First-principles data

Compound	System	Method	Remark	Result
x = 1.75 composition of a-SiOₓ modeled by Si40O70	reaction Si-Si + H2O → Si-OH + H-Si of one molecule with one Si-Si bond, at one 2.35 Å bond picked for a low product and as typical, with the attacked Si bonded to 3 O and 1 Si, and the leaving Si to 3 O and 1 Si at angles of 102°, 103° and 132° to the bond	PBE0-D3(BJ) on r2SCAN+rVV10 geometries	the glass is a bond-switching model	calculated gap of the cell at Γ (before the molecule comes) 6.37 eV; calculated gap of the cell at Γ (with the molecule beside it, before it reacts) 6.37 eV; calculated gap of the cell at Γ (at the transition state) 6.42 eV; calculated gap of the cell at Γ (in the product) 6.44 eV
clean (110) surface of tungsten	reaction HfI4 → HfI4* (between the inhibitors) at a full inhibitor layer of pyridine (bound by pyridine → C5H4N* + ½ H2; 4.7 per nm²), less one molecule per cell,, 1.48 nm² cell, gas at 10 Pa	transition-state theory on r2SCAN+rVV10	not checked against measurements; from a constrained structure, not a true saddle; the inhibitors move aside, over an unknown barrier; the top may be a constrained point on the way into the layer; with estimated vibrations	log10 of the net rate per site in s⁻¹, ignoring competing reactions (150 °C) 4.0; log10 of the net rate per site in s⁻¹, ignoring competing reactions (250 °C) 3.9; log10 of the net rate per site in s⁻¹, ignoring competing reactions (350 °C) 3.9